First-principles data

Zn6Se4TeS (C222) by DFT-HSE06 => computed band gap 2.34 eV
Ir₄SiGe (#31), under +3.6% shear between [100] and [001] by HISS => computed band gap 0.00 eV